Computed values

formula; space group; case; theory; E_vac − EF [eV]
SnAl₃Pt₄Sr₂; P4̄m2, tetragonal; (001) slab, outermost layer half a plane of Sr, subsurface Al; r2SCAN meta-GGA; 2.5
InZn₅Ca₁₂; Immm, orthorhombic; (011) slab, outermost layer 2 Ca, subsurface Zn; r2SCAN meta-GGA; 2.6
InCu₄Ho; F4̄3m, cubic; (111) slab, outermost layer In, subsurface Cu; r2SCAN meta-GGA; 4.7
Nb₂B₃; Cmcm, orthorhombic; (131) slab, outermost layer B, subsurface B and Nb; r2SCAN meta-GGA; 4.3
Ge₅AsTe₄; I4/mmm, tetragonal; (103) slab, outermost layer Ge, subsurface Te and Ge; r2SCAN+rVV10; 4.7
MgN₃O₉; Cc, monoclinic; (201̄) slab, outermost layer O, subsurface O and N; r2SCAN meta-GGA; 7.9
Zn₃Rh₄Hf; P4/mmm, tetragonal; (101) slab, outermost layer half a plane of Rh, subsurface HfZn; r2SCAN meta-GGA; 4.1
ZnAg₂MgY₄; R3̄m, rhombohedral; (112̄0) slab, outermost layer ZnAg2MgY4, subsurface ZnAg2MgY4; r2SCAN meta-GGA; 3.5